Computed values

MACE-MPA-0 (machine-learned potential) predicts that indium at the gallium position in wurtzite gallium mononitride [P6₃mc, #186] (1 out of 18) has a substitution energy of 1.38 eV.

GGA-PBE gives arsenic at the sulfur position in a sheet of ordered GeSe₀.₇₅S₀.₂₅ (1 out of 4) a substitution energy of 1.47 eV.

SevenNet-0 (machine-learned potential) predicts that indium at the magnesium position in MgCu₂ [R3̄m, #166] (-1.5% biaxial strain in the (111) plane, 1/8 doping) has a substitution energy of 0.23 eV.

GGA-PBE gives tin at the cadmium position in ordered Mg₀.₂Cd₀.₂Zn₀.₆O [R3m, #160] (1 out of 4) a substitution energy of -0.43 eV.

GGA-PBEsol predicts that Sb substituting for Se in Mn2SeTe [P-6m2] (1 in 9) has a substitution energy of 1.10 eV.

GGA-PBE gives indium at the mercury position in Hg₂ZnTe₃ [C2, #5] (1 out of 8) a substitution energy of 0.22 eV.

GGA-PBE predicts that oxygen at the nitrogen position (site 3 of 4) in alpha-trisilicon tetranitride [P31c, #159] (1 out of 16) has a substitution energy of 0.80 eV.

MACE-MPA-0+D3(BJ) (machine-learned potential) predicts that selenium at the bromine position in CsCl-type potassium bromide (1 out of 16) has a substitution energy of 2.83 eV.